DFT results

- Cs2PbF2Cl2 in I4/mmm, (100) surface, 4.9 Å film: DFT (r2SCAN) E_surf 0.2 J m⁻²
- strontium tungsten oxide (SrWO₄) in C2/c, No. 15, Lu_Sr defect, 1 out of 4: DFT (PBEsol) (remark: doubtful: the cell isn't fully relaxed) ΔE_sub 1.0 eV
- AlCo₈TaTi₂ in Pmm2, No. 25: DFT (r2SCAN) (remark: doubtful) N(E) within ~0.4 eV of EF 0.953 states/eV per atom, largest local magnetic moment (spin contribution) 1.480 μ_B
- Sn₃PbS₄ in Pm, No. 6: r2SCANh calculated Eg 1.0 eV
- L12 Ir₃Ti, Mo_Ir defect, 1 out of 24: r2SCAN+SOC N(E) within ~0.4 eV of EF 0.709 states/eV per atom
- BaMgAuAg in R3m: PET-MAD-S 1.6 (machine-learned potential) lowest optical phonon frequency at Γ (imaginary shown as negative) 67.06 1/cm
- GaHf₂N in P6₃/mmc, No. 194, (101̄0) facet, 8.3-Å-thick slab: rev-vdW-DF2 (remark: doubtful: it includes the strain energy of another functional's geometry) E_surf 2.5 J m⁻²
- Ru₂SrGeAs in I4mm, No. 107, (100) facet, 8.5-Å-thick slab: MS-PBEl work function 3.8 eV
- PtSbSe in Pmn2₁, No. 31: PET-OMat-S (machine-learned potential) volume 23 Å³ per atom
- MoSi₂O₆ in C2/c, No. 15: PBEsol+DMFT max. long-lived d moment (PM state) 0.200 μ_B, largest instantaneous d-shell magnetic moment 1.609 μ_B
- Rh₃Ir₅ in Cmmm, No. 65, V_Rh⁰ defect (next to 8 Ir and 4 Rh), calculated in a cell of 32 atoms: DFT (r2SCAN) N(E) within ~0.4 eV of EF 1.039 states/eV per atom
- GaTa₄B in P4/mcc, No. 124: DFT (r2SCAN) formation energy -0.5 eV/atom
- TaNb5W2 in I4/mmm, (100) surface, 6.9 Å film: HISS work function 4.8 eV
- AlGa₃In₃Sb₇ in P1, No. 1, Inᵢ⁰ defect, 28-atom supercell, referenced to the pure elements: MS-PBEl (remark: doubtful: it includes the strain energy of another functional's geometry) defect formation energy 1.6 eV
- V₂ZrN₄ in Cmcm, No. 63: hybrid DFT (HSE06) N(E) within ~0.4 eV of EF 0.273 states/eV per atom
- Hg₃STe₂ in Imm2, No. 44, (100) facet, 8.9-Å-thick slab: r2SCAN+D4 electron affinity χ 4.3 eV